RPBE//rev-vdW-DF2 predicts that the reaction CH2C(O)CHC(CH)O* + O* → CH2C(O)CHC(C)O* + OH* on Ru(10-11) has an activation barrier from the separately adsorbed reactants of 1.38 eV.
optB88-vdW//rev-vdW-DF2 gives the reaction H2O* + F* → HF* + OH* on Al-terminated θ-CuAl2(001) (remark: the same calculation in rev-vdW-DF2 missed its lab check; a lower minimum lies just before the saddle) an activation barrier from the separately adsorbed reactants of 0.71 eV.
r2SCAN+rVV10//rev-vdW-DF2 predicts that c-[CH(O)CH$_2$CHCHCHCH$_2$CH$_2$CH]* + O* → c-[CH(O)CH$_2$CHCHCHCHCH$_2$CH]* + OH* on Cu(111) (remark: the same calculation in rev-vdW-DF2 missed its lab check) has an activation barrier from the separately adsorbed reactants of 0.63 eV.
r2SCAN+rVV10//rev-vdW-DF2 predicts that the reaction MoO$_2$Br$_2$* + Si* → MoO$_2$Br* + SiBr* on the Mo(110) surface (remark: the same calculation in rev-vdW-DF2 missed its lab check; a lower path, on which other bonds change too, may exist) has an activation barrier from the separately adsorbed reactants of 1.26 eV.